{"formula": "α-In2Se3-type monolayer of Ga2Se2Te (Se-Ga-Se-Ga-Te from the bottom)", "case": "fixed-lattice homogeneous reversal starting from fourfold metal below and sixfold above, s the path length over all atoms, polar form whose fourfold metal lies below", "xc": "r²SCAN+rVV10", "remark": "not checked against measurements; the gap closes away from the polar form, so it's sensitive to the k-mesh", "energy change from the starting configuration at s = 0.39 Å [meV per 5-atom cell]": 1.1, "energy change from the starting configuration at s = 0.73 Å [meV per 5-atom cell]": -0.20, "energy change from the starting configuration at s = 1.08 Å [meV per 5-atom cell]": -4.2, "energy change from the starting configuration at s = 1.44 Å [meV per 5-atom cell]": -12.6, "energy change from the starting configuration at s = 1.8 Å [meV per 5-atom cell]": -20.2, "energy change from the starting configuration at s = 2.21 Å [meV per 5-atom cell]": -18.2}